triclinic CGe5Si6 (space group P1, triclinic) by SevenNet-l3i5 (machine-learned potential) → volume 21.0 Å³/atom
rhombohedral C2ScTa(11-20) surface (space group R-3m, rhombohedral), t_film = 9.5 Å by DFT (PBEsol) → work function 3.68 eV
trigonal Cd2HgS2Se(11-20) surface (space group P3m1, trigonal), t_film = 6.3 Å by PBE+D3(BJ) → ionization potential 5.60 eV
monoclinic CNY (space group C2/m, monoclinic) by r2SCAN meta-GGA → lattice constant a 6.532 Å, lattice constant b 3.755 Å, lattice constant c 6.954 Å, density 4.488 g/cm³, mean distance to the nearest neighbour 1.698 Å, β of the conventional cell 94.31 °
SSe5Sn3, neutral vacancy on the Se sublattice (VSe) (site 1 of 5) in a sheet, calculated in a cell of 27 atoms by DFT (PBE) → ionization potential 5.39 eV
cubic AlN(110) surface (space group F-43m, cubic), t_film = 9.2 Å by MEAM (force field) → surface energy 1.80 J/m2
trigonal CuILuN (space group P3m1, trigonal) by DFT (PBEsol) → formation energy -0.85 eV/atom
monoclinic ordered GeSn1.5Si0.5N4 (space group Pm, monoclinic), In dopant on a Sn site (InSn) (site 2 of 3), sublattice concentration 1/6 by DFT (PBEsol) → lattice constant a 8.386 Å, lattice constant b 3.202 Å, lattice constant c 8.347 Å, mean distance from the doped site to its 4 nearest neighbours 2.086 Å, change in volume per atom 1.026 %
orthorhombic ORb(100) surface (space group Immm, orthorhombic), t_film = 6.2 Å by DFT (PBE) → electron affinity 1.31 eV
Al5GaSb6 (space group Cm), (010) surface, 6.6 Å film by vdW-DF2 → electron affinity 4.54 eV
InGaTe2 (space group P63mc), sheet, 3 layers by PBEsol+D4 → calculated smallest direct gap 0.682 eV
HfSnO4 (space group Cmmm), (010) surface, 6.8 Å film by DFT (PBE) (remark: doubtful: it includes the strain energy of another functional's geometry) → surface energy 0.93 J/m2